VMo (P4/nmm) was studied in r²SCAN, where its unit-cell parameter a equals 3.063 Å, its c-axis lattice parameter equals 6.115 Å, its mass density equals 8.503 g/cm^3, its average nearest-neighbour interatomic distance equals 2.637 Å and its minimum interatomic distance equals 2.625 Å.
Within r²SCAN, the point defect Si(Ga) in In5Ga3As8 (P3m1, #156) (1 in every 6 substituted) is found to have a unit-cell parameter a of 8.409 Å, a c-axis lattice parameter of 6.867 Å, a ⟨d⟩ from the doped site to its 4 NNs of 2.444 Å and an atomic volume change ΔΩ/Ω0 of 0.196 %.
YPd2ZnGa2 (P-3m1) was studied in r²SCAN, where its unit-cell parameter a equals 4.266 Å, its c-axis lattice parameter equals 6.690 Å, its mass density equals 7.976 g/cm^3, its average nearest-neighbour interatomic distance equals 2.631 Å and its minimum interatomic distance equals 2.519 Å.
CaY2ZrP4 (P2/m, #10) was studied in r²SCAN, where its unit-cell parameter a equals 6.816 Å, its b lattice parameter equals 3.953 Å and its c-axis lattice parameter equals 6.896 Å.
Y2NiAl4Si2 (I4/mmm) was studied in r²SCAN, where its unit-cell parameter a equals 4.100 Å, its c-axis lattice parameter equals 19.19 Å, its mass density equals 4.125 g/cm^3, its average nearest-neighbour interatomic distance equals 2.604 Å and its minimum interatomic distance equals 2.429 Å.
Within r²SCAN, the point defect As(Si) (next to 8 Mo and 2 P) in Mo10Si5P (I422, #97) (1 in every 15 substituted) is found to have a unit-cell parameter a of 9.622 Å, a c-axis lattice parameter of 4.902 Å, a ⟨d⟩ from the doped site to its 10 NNs of 2.589 Å and an atomic volume change ΔΩ/Ω0 of 0.437 %.
Within r²SCAN, Y8SbTe4Se3 (R-3m, #166) is found to have a unit-cell parameter a of 8.483 Å and a c-axis lattice parameter of 21.12 Å.
Within r²SCAN, the point defect Bi(Se) (site 2 of 2) in Cd2Zn2SSe3 (Amm2, #38) (1 in every 12 substituted) is found to have a unit-cell parameter a of 4.044 Å, a b lattice parameter of 8.338 Å, a c-axis lattice parameter of 11.96 Å, a ⟨d⟩ from the doped site to its 4 NNs of 2.743 Å and an atomic volume change ΔΩ/Ω0 of 1.733 %.
Within r²SCAN, the point defect Ge(Zn) in Ba2ZnO3 (C2/c, #15) (1 in every 4 substituted) is found to have a unit-cell parameter a of 5.853 Å, a b lattice parameter of 11.45 Å, a c-axis lattice parameter of 12.71 Å, a ⟨d⟩ from the doped site to its 4 NNs of 2.130 Å and an atomic volume change ΔΩ/Ω0 of 1.826 %.
Within r²SCAN, the point defect Cl(Se) in Pd5ZnSe (P4/mmm, #123) (1 in every 4 substituted) is found to have a unit-cell parameter a of 3.950 Å, a c-axis lattice parameter of 7.046 Å, a ⟨d⟩ from the doped site to its 8 NNs of 2.592 Å and an atomic volume change ΔΩ/Ω0 of 0.453 %.
Within GGA-PBEsol, the point defect Ca(Sr) (site 2 of 2) in Sr2GeS4 (P21/m, #11) (1 in every 8 substituted) is found to have a unit-cell parameter a of 6.639 Å, a b lattice parameter of 6.611 Å, a c-axis lattice parameter of 8.094 Å, a ⟨d⟩ from the doped site to its 6 NNs of 2.946 Å and an atomic volume change ΔΩ/Ω0 of -0.951 %.
The point defect B(C) (site 1 of 2) in Ti4AlC3 (P63/mmc, #194) (doped with 16.7% boron) was studied in r²SCAN, where its unit-cell parameter a equals 3.079 Å, its c-axis lattice parameter equals 23.82 Å, its ⟨d⟩ from the doped site to its 6 NNs equals 2.236 Å and its atomic volume change ΔΩ/Ω0 equals 1.429 %.